DFT results

Within DD-PBE0 on HSE06 geometries, substitutional Zn adjacent to interstitial Cu in diamond cubic silicon (Fd-3m, #227) (charge 0, spin 1/2, about Cs symmetry, nucleus: Si with 4 Si at 2.36 to 2.37 Å, 3.82 Å from the atom with the most spin, mean of 2 alike) is found to have a site spin magnetisation (Voronoi-cell integration) of 0.027 electrons.
A Hf self-interstitial in baddeleyite-type hafnium oxide (charge +1, spin 1/2, about C1 symmetry, nucleus: Hf with 7 O at 2.11 to 2.47 Å and 2 Hf at 2.56 to 2.72 Å, part of the defect and with the most spin) was studied in r2SCAN on HSE06 geometries, where its site spin magnetisation (Voronoi-cell integration) equals 0.349 electrons.
Mn incorporated on the Si sublattice in β-silicon nitride (charge +1, spin 1, about Cs symmetry, nucleus: Si with 4 N at 1.72 to 1.76 Å, 3.09 Å from the atom with the most spin, mean of 2 alike) was studied in r2SCAN on HSE06 geometries, where its site spin magnetisation (Voronoi-cell integration) equals 0.009 electrons.
Within r2SCAN on HSE06 geometries, Fe incorporated on the Ga sublattice adjacent to a missing Ga atom in wurtzite gallium nitride (P6_3mc, #186) (charge -3, spin 5/2, about C1 symmetry, nucleus: Fe with 4 N at 1.83 to 2.03 Å, part of the defect and with the most spin) is found to have a site spin magnetisation (Voronoi-cell integration) of 3.930 electrons.
Within hybrid DFT (HSE06), P incorporated on the Si sublattice adjacent to a C self-interstitial in 4H-silicon carbide (4H polytype, charge +1, spin 1, on the hexagonal site of Si, about Cs symmetry, nucleus: P with 4 C at 1.70 to 1.82 Å, part of the defect, 2.61 Å from the atom with the most spin) is found to have a site spin magnetisation (Voronoi-cell integration) of 0.087 electrons, a local s-channel spin population (PAW-sphere projection) of 0.014 electrons, an atomic p spin population ρ_p (PAW sphere) of 0.023 electrons and a d contribution to the site's PAW-sphere spin magnetisation of 0.037 electrons.
Fe incorporated on the Si sublattice in quartz (silica) (P3_221, #154) (charge 0, spin 2, about C2 symmetry, nucleus: Si with 4 O at 1.60 to 1.62 Å, 3.2 Å from the atom with the most spin, mean of 2 alike) was studied in r2SCAN on HSE06 geometries, where its site spin magnetisation (Voronoi-cell integration) equals 0.015 electrons.